First-principles data

Compound  Symmetry  Case  Method  Remark  Result
HfZrO4  Pc  vacancy of O next to a vacancy of O, on the O site with 2 Hf + 2 Zr neighbours at a mean 2.19 Å and the O site with 2 Hf + 2 Zr neighbours at a mean 2.19 Å, net spin 1 μB at charge +1 and 0 μB at charge 0, in a metastable form at charge +1  DD-r2SCAN  such values missed their lab check  spectral width of the emission at T = 0 K (e⁻ capture, initial q = +1) 0.45 eV
baddeleyite (ZrO2)  -  C interstitial, spin state with total moment 1 μB for defect charge -3 and 0 μB for defect charge -4, metastable form of the defect at charge -4  HISS  one charge is never the lowest (negative U); the same atoms are lower as another defect; the host also self-traps holes; such values missed their lab check  spectral width of the emission at T = 0 K (h⁺ capture, initial q = -4) 0.46 eV
baddeleyite-type HfO2  -  Cu interstitial neighboring Sc substituting for Hf, spin magnetic moments of 1 and 0 μB in charge states +1 and 0, respectively  DD-r2SCAN  such values missed their lab check  spectral width of the emission at T = 0 K (e⁻ capture, initial q = +1) 0.46 eV
cubic diamond (C)  -  C vacancy neighboring an O substitutional, spin magnetic moments of 1 and 2 μB in charge states +1 and 0, respectively  HISS  may be a broken-symmetry spin state; such values missed their lab check  spectral width of the emission at T = 0 K (e⁻ capture, initial q = +1) 0.23 eV; spectral width of the emission at T = 0 K (h⁺ capture, initial q = 0) 0.26 eV
bixbyite In2O3  Ia-3  N on O's site next to a vacancy of In, on the In site with 6 O neighbours at a mean 2.19 Å, net spin 1 μB at charge +3 and 0 μB at charge +2  DD-r2SCAN  it has rearranged away from the named sites; one charge is never the lowest (negative U); the same atoms are lower as another defect; such values missed their lab check  spectral width of the emission at T = 0 K (e⁻ capture, initial q = +3) 0.48 eV
AlN  -  missing N atom neighboring Ge substituting for Al, spin magnetic moments of 1 and 0 μB in charge states +1 and 0, respectively  HISS  such values missed their lab check  spectral width of the emission at T = 0 K (e⁻ capture, initial q = +1) 0.53 eV; spectral width of the emission at T = 0 K (h⁺ capture, initial q = 0) 0.53 eV
cubic Y2O3  Ia-3  Sn on Y's site, on the Y site with 6 O neighbours at a mean 2.28 Å, net spin 1 μB at charge -2 and 0 μB at charge -3  HISS  one charge is never the lowest (negative U); the host also self-traps holes; such values missed their lab check  spectral width of the emission at T = 0 K (h⁺ capture, initial q = -3) 0.49 eV
anatase TiO2  I41/amd  vacancy of Ti, net spin 1 μB at charge -1 and 0 μB at charge -2, in a metastable form at charge -2  HISS  one charge is never the lowest (negative U); the host also self-traps holes; such values missed their lab check  spectral width of the emission at T = 0 K (h⁺ capture, initial q = -2) 0.76 eV
β-SiC  -  missing C atom, spin magnetic moments of 1 and 0 μB in charge states +1 and 0, respectively  r²SCAN  such values missed their lab check  spectral width of the emission at T = 0 K (h⁺ capture, initial q = 0) 0.42 eV
α-quartz SiO2  P3221  Ge on Si's site next to a vacancy of O, net spin 1 μB at charge +1 and 0 μB at charge 0, in a metastable form at charge 0  r²SCAN  one charge is never the lowest (negative U); such values missed their lab check  spectral width of the emission at T = 0 K (e⁻ capture, initial q = +1) 0.65 eV; spectral width of the emission at T = 0 K (h⁺ capture, initial q = 0) 0.60 eV
Si  -  Cl interstitial neighboring a C substitutional, spin state with total moment 1 μB for defect charge 0 and 0 μB for defect charge -1, metastable form of the defect at charge 0  HISS  it has rearranged away from the named sites; such values missed their lab check  spectral width of the emission at T = 0 K (h⁺ capture, initial q = -1) 0.14 eV
c-BN  -  interstitial N, spin magnetic moments of 2 and 1 μB in charge states +1 and 0, respectively  HSE06  such values missed their lab check  spectral width of the emission at T = 0 K (e⁻ capture, initial q = +1) 0.68 eV; spectral width of the emission at T = 0 K (h⁺ capture, initial q = 0) 0.63 eV